DFT results

Q: What does PBE+D3 give for MgCdZn2O4 (space group Pm) (+2% uniaxial strain along [001])?
A: The directionally averaged hole effective mass (harmonic mean) is 0.528 m_e.

Task: estimate the PBEsol result for Y2GaBN4 (space group P3m1, #156).
Answer: directionally averaged hole effective mass (harmonic mean) 1.296 m_e

Task: estimate the PBEsol result for Mg4AsBr5 (space group P-62m).
Answer: directionally averaged hole effective mass (harmonic mean) 1.545 m_e

Q: What does GLLB-SC give for Zn3HgS4 (space group P3m1, #156)?
A: The directionally averaged hole effective mass (harmonic mean) is 0.529 m_e.

Task: estimate the PBE result for YSeH (space group P-6m2) (+1% biaxial strain in the (0001) plane).
Answer: directionally averaged hole effective mass (harmonic mean) 0.211 m_e, elastic strain energy 1.997 meV per atom and average of the two in-plane principal stresses (tension taken as positive) 1.948 GPa

Q: What does PBE+D3(BJ) give for Mo2S3Se (space group P3m1) (+3.6% uniaxial strain along [1-100], other dimensions held)?
A: The directionally averaged hole effective mass (harmonic mean) is 0.716 m_e, the elastic strain energy is 14.20 meV per atom and the uniaxial stress (+ tensile, − compressive) is 7.041 GPa.

Task: estimate the AM05 result for In2Na3Cl5 (space group C2/m, #12) (remark: doubtful).
Answer: directionally averaged hole effective mass (harmonic mean) 1.599 m_e

Q: What does PBEsol give for Na2Mg2CS (space group P4mm)?
A: The directionally averaged hole effective mass (harmonic mean) is 0.927 m_e.

Q: What does GLLB-SC give for NbInC2 (space group P6_3mc, #186) (-1.5% biaxial strain parallel to (0001))?
A: The directionally averaged hole effective mass (harmonic mean) is 0.857 m_e.

Task: estimate the PBE result for SnHf2SiO8 (space group I-4m2, #119) (under uniaxial strain of -2.4% in the [110] direction) (remark: doubtful).
Answer: directionally averaged hole effective mass (harmonic mean) 3.594 m_e

Q: What does vdW-DF-C09 give for Ti3CaBa2O9 (space group P-3m1, #164)?
A: The directionally averaged hole effective mass (harmonic mean) is 1.120 m_e.

Q: What does r2SCAN give for SiO2 (space group I4/mmm, #139) (under 6 GPa pressure) (remark: doubtful)?
A: The directionally averaged hole effective mass (harmonic mean) is 1.877 m_e.

Task: estimate the r2SCAN result for TaCu3As2I2 (space group Cmm2, #35) (+1.5% biaxial strain parallel to (010)).
Answer: directionally averaged hole effective mass (harmonic mean) 0.445 m_e

Task: estimate the PBE result for AlGaIn2O6 (space group Cm, #8) (under uniaxial strain of +1.6% in the [010] direction) (remark: doubtful).
Answer: directionally averaged hole effective mass (harmonic mean) 4.517 m_e

Q: What does PBE give for SnZrPb2O6 (space group Pmm2, #25) (under uniaxial strain of +1.5% in the [100] direction) (remark: doubtful)?
A: The directionally averaged hole effective mass (harmonic mean) is 1.733 m_e.

Task: estimate the rev-vdW-DF2 result for Pb2ZrTiO6 (space group P4mm) (-3% biaxial strain in the (100) plane, other dimensions held).
Answer: directionally averaged hole effective mass (harmonic mean) 0.489 m_e, elastic strain energy 22.42 meV per atom and average of the two in-plane principal stresses (tension taken as positive) -9.479 GPa

Q: What does LDA (VWN) give for GaSe (space group C2/m, #12)?
A: The directionally averaged hole effective mass (harmonic mean) is 0.289 m_e.
Measurements on GaSe (phase not stated) find a hole mass of 0.5 m_e (density-of-states, approximate value, p-type, Hall constant).

Task: estimate the PBE result for HfPb2GeN4 (space group Cm, #8) (under uniaxial strain of +1% in the [100] direction).
Answer: directionally averaged hole effective mass (harmonic mean) 0.860 m_e, elastic strain energy 0.614 meV per atom and uniaxial stress (+ tensile, − compressive) 1.290 GPa

Q: What does vdW-DF-cx give for AlGaSc2O6 (space group Cm, #8) (using the In2GaAlO6 cell parameters) (remark: doubtful)?
A: The directionally averaged hole effective mass (harmonic mean) is 2.207 m_e.

Task: estimate the r2SCAN result for HgNa2I4 (space group I-4, #82) (+1% biaxial strain parallel to (001)).
Answer: directionally averaged hole effective mass (harmonic mean) 0.994 m_e

Task: estimate the PBEsol result for SnSi2O6 (space group C2) (-1.6% biaxial strain in the (001) plane) (remark: doubtful).
Answer: directionally averaged hole effective mass (harmonic mean) 3.133 m_e

Q: What does PBEsol give for BiNbLi2O6 (space group R-3, #148) (under uniaxial strain of -0.75% in the [0001] direction)?
A: The directionally averaged hole effective mass (harmonic mean) is 2.066 m_e, the elastic strain energy is 0.333 meV per atom and the uniaxial stress (+ tensile, − compressive) is -1.082 GPa.

Task: estimate the PBE result for ZrTiO4 (space group P-4m2) (at 2.5 GPa) (remark: doubtful).
Answer: directionally averaged hole effective mass (harmonic mean) 1.176 m_e

Task: estimate the r2SCAN+D3(BJ) result for Al2SeS (space group R3m).
Answer: directionally averaged hole effective mass (harmonic mean) 0.601 m_e